{"formula": "tetragonal In2PAs", "sg": "P-4m2", "xc": "DFT (r2SCAN)", "theoretical band gap Eg [eV]": 0.5}
{"formula": "trigonal Al3P2As", "sg": "P3m1", "xc": "PBE0@PBE", "theoretical direct band gap [eV]": 3.935}
{"formula": "monoclinic InAl5N6", "sg": "Cm", "case": "(100)-plane biaxial strain: -1.2%", "xc": "DFT (r2SCAN)", "remark": "doubtful", "orientationally averaged effective hole mass (harmonic average) [m_e]": 1.045}
{"formula": "orthorhombic FeCoS2", "sg": "Imm2", "xc": "MACE-MPA-0 (machine-learned potential)", "enthalpy of formation [eV/atom]": -0.3}
{"formula": "orthorhombic CoAgInSb", "sg": "Pmn2_1", "xc": "DFT-PBE", "near-Fermi-level density of states (DOS, window half-width ≈ 0.2 eV) [states/eV per atom]": 0.583, "spin polarization around the Fermi energy [%]": -16.57, "largest atomic spin magnetic moment [μ_B]": 0.611}
{"formula": "Si2N2O", "sg": "Cmc21", "case": "-2.4% biaxial strain in the (001) plane, other dimensions held", "xc": "DFT (LDA)", "theoretical band gap Eg [eV]": 6.0}
{"formula": "trigonal Ge3Si5C4", "sg": "P3m1", "case": "at a pressure of 3 GPa", "xc": "GFN1-xTB (tight binding)", "V/N [Å3/atom]": 15}
{"formula": "cubic ZrO2", "sg": "Fm-3m", "measured": "Young's modulus 200 GPa (cubic, ceramic, 293 K), C11 410 GPa (cubic, single crystal), C12 110 GPa (cubic, single crystal, Y2O3-stabilised, 4-20 wt% Y2O3); ZrO2 (baddeleyite, P21/c): shear modulus 97 GPa", "xc": "DFT-PBEsol", "orientationally averaged effective hole mass (harmonic average) [m_e]": 0.698, "Voigt–Reuss–Hill shear modulus [GPa]": 123.9, "Young's modulus (Voigt–Reuss–Hill average) [GPa]": 320.0, "elastic modulus C11 [GPa]": 555.5, "elastic modulus C12 [GPa]": 105.2}